Calculated properties

- Ir [Fm-3m], C-N pair (interstitial C and interstitial N), 108-site supercell, 3.36 Å apart, sharing 1 host neighbour, C beside 6 Ir, N beside 4 Ir: DFT-r2SCAN relaxation volume difference ΔΩ_rel (pair minus sum of isolated defects) 0.4 Å3, max. displacement of a matrix atom 0.26 angstrom, C Bader charge -0.61 e, shortest carbon-iridium distance 1.97 angstrom, N Bader charge -0.85 e, shortest nitrogen-iridium distance 1.90 angstrom
- aluminium [Fm-3m], interstitial H paired with Si substituting for Al, supercell of 108 sites, pair distance 4.36 Å, 1 shared host neighbour, H with 4 neighbouring Al: DFT-r2SCAN relaxation volume difference ΔΩ_rel (pair minus sum of isolated defects) 0.0 Å3, max. displacement of a matrix atom 0.16 angstrom, Si Bader charge -1.69 e, shortest silicon-aluminum distance 2.72 angstrom, distance of the silicon atom from its nominal lattice position 0.04 angstrom, H Bader charge -1.17 e
- copper [Fm-3m], interstitial B paired with Ta substituting for Cu, 2.44 Å pair in a 108-site cell, 3 host atoms common to both first shells, B–Cu coordination number 6: DFT-r2SCAN relaxation volume difference ΔΩ_rel (pair minus sum of isolated defects) -0.4 Å3, max. displacement of a matrix atom 0.40 angstrom, Ta Bader charge 1.28 e, shortest tantalum-copper distance 2.62 angstrom, distance of the tantalum atom from its nominal lattice position 0.21 angstrom, B Bader charge -0.40 e